Computed values

## MgCu2O3 (space group Pmmn)
HISS results
density of electronic states g(E) within roughly 0.4 eV on either side of the Fermi level: 0.190 states/eV per atom